Simulation summary

Compound; System; Functional; Remark; N_contacts/A for Ba(film)–Ir(electrode) [per nm²]; Minimum Ba(film)–Ir(electrode) interatomic distance d_min [Å]; Average Ba(film)–Ir(electrode) contact distance [Å]
shorted ferroelectric capacitor whose IrO2(110) electrodes meet the P4mm BaTiO3(001) film with their O planes; 11 cation planes thick, ending in BaO, rutile IrO2 strained to fit the film, single domain, polarity named as it started, at the interface that the polarization points away from; r²SCAN+rVV10; "not checked against measurements; the film didn't stay uniform, so its phase and any polarization are only the starting ones; an interface reacted"; 15.3; 3.32; 3.71